ωB97X-D3(BJ) predicts that gaseous Pt(MeCp)Me2 (name: dimethyl(methylcyclopentadienyl)platinum) has a shortest Pt-C distance (center to ligand) of 2.046 Å, a longest Pt-C distance (center to ligand) of 2.325 Å, a C-Pt-C angle of 86 degrees and a C-Pt-MeCp angle of 137 degrees. ωB97X-D3(BJ) gives gaseous PtCp(OH) (name: (cyclopentadienyl)(hydroxo)platinum) a shortest Pt-C distance (center to ligand) of 2.074 Å, a longest Pt-C distance (center to ligand) of 2.768 Å, a Pt-O distance of 1.911 Å and a Cp-Pt-O angle of 158 degrees. ωB97X-D3(BJ) predicts that gaseous Pt(MeCp)Me2⁺ (singlet, cation of: dimethyl(methylcyclopentadienyl)platinum) has a shortest Pt-C distance (center to ligand) of 2.031 Å, a longest Pt-C distance (center to ligand) of 2.328 Å, a C-Pt-C angle of 86 degrees, a smallest C-Pt-MeCp angle of 134 degrees and a largest C-Pt-MeCp angle of 135 degrees. ωB97X-D3(BJ) gives gaseous Pt(CO)2(OH2)⁺ (doublet, cation of: aquadicarbonylplatinum) (remark: a structure keeps a stray imaginary mode) a shortest Pt-C distance (center to ligand) of 1.909 Å, a longest Pt-C distance (center to ligand) of 1.993 Å, a Pt-O distance (center to ligand) of 2.155 Å, a C-Pt-C angle of 99 degrees, a smallest C-Pt-O angle of 101 degrees and a largest C-Pt-O angle of 161 degrees.